formula, case, method, remark, ¹⁷O quadrupole coupling constant (C_Q) [MHz]
reduced-density amorphous InGaZnO₄ (ρ = 5.53 g cm⁻³), "O atom (bonded to 2 In and 1 Zn; 3.57 Å from the defect) at interstitial H (charge -1; as a hydroxyl; nearest metals Ga at 2.4 Å, In at 2.6 Å, In at 2.7 Å, Ga at 2.7 Å and Ga at 2.9 Å)", HSE06 on r2SCAN geometries, "such values missed their lab check; a learned potential made the glass; metals trap two of the electrons, and in HSE06 such forms are almost never as stable as charge +1", 3.10